First-principles data

compound, space group, functional, Sc-site bond length averaged over the 3 nearest neighbours [Å]
Na2Sc2S3Te, C2, DFT-PBEsol, 2.422